DFT results

TiNbRh₆Ga₄ (Cmmm, orthorhombic) was studied in hybrid DFT (HSE06), where its E_form equals -0.90 eV per atom.